Calculated properties

crystal & symmetry & method & remark & formation enthalpy [eV per atom] & experimental value \\
\hline
PtSnMoTe6 & P3m1 & vdW-DF-C09 & doubtful: it includes the strain energy of another functional's geometry & -0.1 & - \\
Sn$_3$Ni$_8$ & #12 & HSE & - & -0.1 & - \\
PdY & #62 & BEEF-vdW & - & -0.9 & PdY (phase not stated): formation enthalpy = -190 kJ/mol (298 K, high temperature calorimetry) \\
Zn$_2$Hg$_3$Mg$_2$Te$_7$ & #160 & r²SCAN & - & -0.5 & - \\